{"compound": "Sr₃Lu₄O₉", "space_group": "R32", "method": "HSE06", "V/N [Å³/atom]": 15}
{"compound": "CaZn₂GaAl", "space_group": "F222", "method": "MACE-MPA-0 (machine-learned potential)", "V/N [Å³/atom]": 19}
{"compound": "ordered Si₀.₅Ge₀.₁Sn₀.₄", "space_group": "R3m", "method": "r²SCAN", "V/N [Å³/atom]": 26}
{"compound": "Ti₂Ag", "space_group": "I4/mmm", "method": "vdW-DF-cx", "V/N [Å³/atom]": 17}
{"compound": "Hf2Si", "space_group": "I4/mcm", "system": "+2.4% biaxial strain in the (001) plane", "method": "HSE06", "V/N [Å³/atom]": 19}
{"compound": "Rb₂Ra₂S₃", "space_group": "C2/m", "method": "PET-MAD-S 1.6 (machine-learned potential)", "V/N [Å³/atom]": 42}
{"compound": "Hf2TiSe3S3", "space_group": "P1", "method": "r2SCAN+D3(BJ)", "V/N [Å³/atom]": 23}
{"compound": "Mg3Ir2RuIn3", "space_group": "P-62m", "method": "GGA-PBEsol", "V/N [Å³/atom]": 17}